DFT results

When MeSH adsorbed on bare TiN(100) (coverage 0.86 per nm², intact) is calculated with RPBE, the shortest S-Ti bond length between adsorbate and surface is 2.88 Å.

We ran r2SCAN+rVV10 on H$_2$S adsorbate on a clean TiO$_2$(101) substrate (anatase phase) (coverage 0.86 per nm², intact) and found that its shortest S-Ti bond length between adsorbate and surface is 2.79 Å, its S-H(ads)···O hydrogen bond length (shortest, H···O) is 2.25 Å and its largest change in S–H bond distance upon adsorption is 0.009 Å.

When H$_2$S on clean C54-TiSi$_2$(001) (coverage 0.64 per nm², intact) is calculated with optB88-vdW (remark: the thin slab distorts; the surface is metastable, as it has a lower form; at best metastable, as a reacted form is lower in r2SCAN+rVV10), the shortest S-Ti bond length between adsorbate and surface is 2.61 Å.